With detailed balance with unit sticking on RPBE//rev-vdW-DF2, we obtain for ZrI3 adsorbed on Al-terminated D023-ZrAl3(110) (remark: the same calculation in rev-vdW-DF2 missed its lab check on binding energies) a log10 of the desorption rate constant in s⁻¹ (200 °C) of -4.9, a log10 of the desorption rate constant in s⁻¹ (300 °C) of -1.0 and a log10 of the desorption rate constant in s⁻¹ (400 °C) of 1.7. With PBEsol, we obtain for the W interstitial in wurtzite beryllium monoxide (ground-state configuration along the migration path) (remark: a rival form or path lies close; the supercell may bias an open shell's anisotropy; not checked against measurements) a lowest principal value of the elastic dipole (positive if it expands the crystal) (charge +2, Fermi level at the valence band top) of 22.7 eV, a middle principal value of the elastic dipole (positive if it expands the crystal) (charge +2, Fermi level at the valence band top) of 31.4 eV and a highest principal value of the elastic dipole (positive if it expands the crystal) (charge +2, Fermi level at the valence band top) of 35.9 eV. With HISS, we obtain for an As dangling-bond centre with one As, one Ga and one In neighbour near the interface of Al2O3 and As-terminated In0.5Ga0.5As(001) (1.4 Å into the In0.5Ga0.5As from interface 2, the lower As-terminated (001) face of In0.5Ga0.5As against Al2O3, total charge 0, reaction: among the atoms of As-H + HF, a step that breaks As-H, As-H and Al-F and forms As-F and H-H) (remark: one path at one site in one model; an end point may not be fully relaxed; the path dips below its end; not checked against measurements) an energy of the final state relative to the neutral passivated site alone and HF in the gas of 0.75 eV. Calculations on an O atom (bonded to 2 In and 1 Ga; 2.69 Å from the defect) at an O vacancy holding one H (charge -1; as H on metal; the missing O was bonded to 1 In and 2 Ga; nearest metals In at 1.7 Å, Ga at 1.9 Å, Ga at 1.9 Å, Ga at 3.2 Å and Ga at 3.6 Å) in amorphous indium gallium zinc oxide with an atomic ratio of In:Ga:Zn = 1:4:1 with LAK on r2SCAN geometries (remark: such values missed their lab check; a learned potential made the glass; metals trap two of the electrons, and in HSE06 such forms are almost never as stable as charge +1) yield a quadrupole coupling C_Q of ¹⁷O of 5.16 MHz. With ωB97M-V//ωB97X-D3(BJ), we obtain for the gas-phase dissociation IrCp(CO)(thf)⁺ → IrCp(thf)⁺ + CO (thf: tetrahydrofuran) (remark: not checked against measurements) a dissociation energy at 0 K of 2.19 eV. With ωB97M-V/SMD//B3LYP-D4, we obtain for the second intermediate in the aqueous cleavage of the B-N bond of B(NH2)2-NHB(NH2)2 (a cluster model of boron nitride) by HF with H3O⁺ (3 further explicit waters, etchant at 1 mol/L, its parts already together, associative path; at this point: adduct) a B-N Wiberg bond order (bond to the leaving group) of 0.89, an intrinsic atomic orbital charge on the central B of 0.88 e, an intrinsic atomic orbital charge on the leaving N of -0.87 e and a B-F Wiberg bond order (new bond) of 0.74. With r²SCAN, we obtain for BAs (F-43m) with O replacing 1.56% of the As atoms (5.7×10²⁰ cm⁻³) (periodic array of neutral dopants, at the undoped r2SCAN lattice, a competing form, site symmetry 3m) (remark: not checked against measurements) an energy relative to the preferred form with site symmetry mm2 of 0.24 eV, a mean nearest-neighbor distance of O of 1.954 Å, a shortest nearest-neighbor distance of O of 1.655 Å, a longest nearest-neighbor distance of O of 2.849 Å, a displacement of O from the lattice site of 0.51 Å and a magnetic moment per dopant of 1 μB. Calculations on a Si atom (bonded to 3 O at 1.61 to 1.65 Å and 1 Si at 2.37 Å; 1.4 Å from the defect's centre; 4.2 Å into the amorphous SiO2 from the interface) at an O vacancy (charge 0; 4.6 Å into the amorphous SiO2 from the interface) in a stack of interface model of monoclinic HfO2(001) on a-SiO2 with HSE06 ΔSCF (remark: atoms' shifts narrowly missed their lab check; one small model of the interface; the frozen core made Si's shifts 12% too large in test molecules) yield a core-level Si 2p binding-energy shift (relative to the same atom without the defect) of -0.70 eV. With r²SCAN, we obtain for Al on Ga's site next to interstitial Be in wurtzite GaN (P63mc) (charge +2, Cs symmetry, atom: the defect's Be, with 3 N, 1 Al and 5 Ga as neighbours) (remark: further local modes may be missing) an on-site force constant (stiffest axis, with all other atoms held) of 18.8 eV/Å², an on-site force constant (middle axis, with all other atoms held) of 17.3 eV/Å² and an on-site force constant (softest axis, with all other atoms held) of 8.34 eV/Å². With PBEsol on r2SCAN geometries, we obtain for Bi diffusion via vacancies in tungsten hemicarbide (P-31m, #162) (on the W sublattice, in a pair with one W vacancy) (remark: the same calculation in r2SCAN missed its lab check) an activation energy of diffusion at a fixed vacancy concentration of 2.09 eV. Calculations on a S dopant on an O site next to the H interstitial in alpha-quartz silicon(IV) oxide (P3221, #154) (charge 0, spin 1/2, about C1 symmetry, nucleus: H with 1 S at 2.21 Å, 3 O at 2.40 to 2.48 Å and 1 Si at 2.53 Å, part of the defect and with the most spin) with DD-PBE0 on HSE06 geometries (remark: this charge is never the stable one) yield an isotropic ¹H hyperfine coupling a of 1305 MHz, an axial ¹H hyperfine coupling b (A∥ = a + 2b) of -3.83 MHz and a net spin on the atom (in its Voronoi cell) of 0.738 electrons. With r²SCAN, we obtain for Ti on Si's site next to interstitial O in 4H-SiC (P63mc) (in its lowest form at each charge) (remark: one charge would lose its carrier to a band; not checked against measurements) a transition level above valence band (+1/0) of -0.14 eV, a pressure coefficient of the transition level's height above the valence band (+1/0) of 4 meV/GPa and a pressure coefficient of the transition level's depth below the conduction band (+1/0) of -2 meV/GPa. With B3LYP-D4/C-PCM, we obtain for the intermediate in the aqueous cleavage of the Si-O bond of Si(OH)2-O in the ring Si(OH)2O(SiH2O)4 (a cluster model of SiO2) by H2PO4⁻ (3 further explicit waters, etchant at 1 mol/L, associative path; at this point: adduct) a Si-O distance (bond to the leaving group) of 1.767 Å. Calculations on the ligand transfer F* + Zn(C2H5)2 → C2H5* + ZnF(C2H5), which hands C2H5 to a top La atom (originally bonded to 9 F) on (0001) facet of LaF3 (1.33 nm² supercell) with HSE06-D3(BJ)//r2SCAN+rVV10 (remark: r2SCAN+rVV10 missed its lab check on barriers; a lower path may exist; the barrier may be largely the molecule's release from another site) yield an activation barrier (from the adsorbed state) of 1.75 eV, a transition-state energy (relative to the separated reactants) of 0.91 eV, a reverse barrier (from the adsorbed products) of 0.22 eV and an overall barrier (largest rise from any state to a later one, desorption included) of 2.55 eV. Calculations on the N interstitial next to a Ti vacancy defect in pentatitanium trisilicide (P63/mcm, #193) (one Ti removed from the 4d site) with RPBE + defect scattering theory (remark: not checked against measurements; only the initial slope, as a whole at.% may add far less; only metastable, as the same atoms are lower as a pair) yield a residual resistivity in the dilute limit (averaged over directions) of 110 μΩ cm per at.%. Calculations on an O atom (of a hydroxyl; neighbours In at 2.08 Å (which has 6 O), In at 2.29 Å (6 O), In at 2.51 Å (7 O); H at 0.982 Å; 0.98 Å from the defect) at interstitial H (charge +1; as a hydroxyl; nearest metals Zn at 2.5 Å, In at 2.5 Å, Ga at 2.7 Å, In at 2.7 Å and In at 2.9 Å) in amorphous In-Ga-Zn oxide (In:Ga:Zn = 2:1:1) with r2SCAN ΔSCF (remark: a learned potential made the glass; includes a lasting rearrangement of the glass; without the cell's charged background, about 0.2 eV higher per unit of positive charge) yield a core-level O 1s binding-energy shift (relative to its element's mean in the defect-free film) of 0.73 eV. With r²SCAN, we obtain for an O atom (bonded to 2 Ga and 2 Zn; 3.00 Å from the defect) at an O vacancy with one H 2.2 Å away (charge -1; as H on metal; the missing O was bonded to 1 Ga and 3 Zn; the metals nearest to the vacant site are Ga at 1.5 Å, Zn at 1.7 Å, Zn at 1.8 Å, Zn at 2.0 Å and Ga at 3.3 Å) in amorphous Ga-Zn mixed oxide with a molar Ga-to-Zn ratio of 1:1 (remark: such values missed their lab check; a learned potential made the glass; metals trap two of the electrons) a quadrupole coupling C_Q of ¹⁷O of -2.77 MHz and a field-gradient asymmetry η of 0.49. Calculations on the reaction N2H4(g) → N2H3* + H* (dissociative adsorption; N2H3 goes to the Al adatom and H to the N rest atom) at an adatom and the nearest rest atom (bare Al and bare N) on clean AlN(000-1)-(2×2) surface with Al adatoms (1.00 nm² supercell) with HSE06-D3(BJ)//r2SCAN+rVV10 (remark: r2SCAN+rVV10 missed its lab check on barriers) yield an activation barrier (from the adsorbed state) of 0.57 eV, a transition-state energy (relative to the separated reactants) of -1.67 eV and a reverse barrier of 1.56 eV. Calculations on a coherent, periodic (001) multilayer of perovskite-phase BaTiO3 and BaZrO3 (alternating layers 3 and 1 cation planes thick, mechanically free) with HSE06 on r2SCAN+rVV10 geometries (remark: not checked against measurements) yield an energy relative to 0.75 perovskite BaTiO3 + 0.25 perovskite BaZrO3 of 21.6 meV per formula unit. With LAK on r2SCAN geometries, we obtain for an In atom (bonded to 6 O; 2.16 Å from the defect) at an O vacancy with one H 4.1 Å away (charge +1; as H on metal; the missing O was bonded to 4 In; the metals nearest to the vacant site are In at 2.2 Å, In at 2.3 Å, In at 2.5 Å, In at 2.7 Å and Zn at 2.9 Å) in amorphous In-Zn mixed oxide with a molar In-to-Zn ratio of 5:1 (remark: such values missed their lab check, which had only other elements; a learned potential made the glass) a quadrupole coupling C_Q of ¹¹⁵In of -308 MHz. With r2SCAN ΔSCF, we obtain for the metal atom (of those within 4 Å) whose 1s level changes most at an O vacancy (charge +2) in amorphous InGaZnO4 (cooled at 3 K/ps) (remark: not checked against measurements; a learned potential made the glass; some sites aren't minima in HSE06; most sites include a lasting rearrangement of the glass) a scatter (1σ) of the core-level Ga 2p binding-energy shift (over 11 sites where that is Ga) of 0.56 eV. With G0W0@ωB97X-D3(BJ)//ωB97X-D3(BJ), we obtain for gaseous Mo(EtCp)H2 (name: (ethylcyclopentadienyl)dihydridomolybdenum) (remark: not checked against measurements) a binding energy of occupied level 25 (counted from the highest, with levels of like energy grouped) of 27.6 eV. Calculations on Si–Si bond rupture on H₂O attack in aqueous medium (silicon represented by the cluster Si(SiH3)F2–SiH3) (no extra explicit waters, [etchant] = 1 mol/L, direct path with no adduct formed) with PBE0-D3(BJ)/SMD//B3LYP-D4 (remark: this method missed its lab check) yield a Gibbs energy of the reactant complex relative to the separated reactants (25 °C) of 14.5 kJ/mol, a Gibbs energy of the transition state relative to the separated reactants (Si-O forms, Si-Si breaks and H transfer, 25 °C) of 137.9 kJ/mol and a Gibbs energy of the product complex relative to the separated reactants (25 °C) of -86.6 kJ/mol. Calculations on the vapor-phase abstraction reaction of (ethylbenzene)(1,3-butadiene)ruthenium with O to Ru(cyclo[C(CHCH3)CHCHCHCHCH])(CH2CHCHCH2) + OH (PhEt: ethylbenzene) with r2SCAN-D4//ωB97X-D3(BJ) (ωB97X-V for some structures) (remark: the same calculation in ωB97M-V missed its lab check on activation energies; the saddle lies below the separated products) yield an activation enthalpy at 298 K (from separated reactants, triplet path) of -185.6 kJ/mol.